DFT results

## monoclinic HfO₂ (space group P2₁/c, no. 14), zirconium substitutional on hafnium adjacent to an oxygen vacancy, 4-fold Hf-coordinated O site, mean distance 2.20 Å, total magnetic moment 1 μB for q = +1 and 0 μB for q = 0, metastable configuration for q = +1
r2SCAN results
remark: such energies were too low in their lab check
vertical luminescence energy for conduction-band electron capture, initial defect charge +1: 0.77 eV
vertical optical ionization energy, electron to the conduction band, initial charge state 0: 2.59 eV

## β-Si₃N₄, nitrogen antisite on the silicon site, spin state with total moment 1 μB for defect charge +2 and 0 μB for defect charge +1
DD-r²SCAN results
remark: a lower electronic state was found; such values missed their lab check
vertical luminescence energy for conduction-band electron capture, initial defect charge +2: 4.51 eV
vertical absorption energy for exciting a valence band electron to the defect at charge +2: 2.44 eV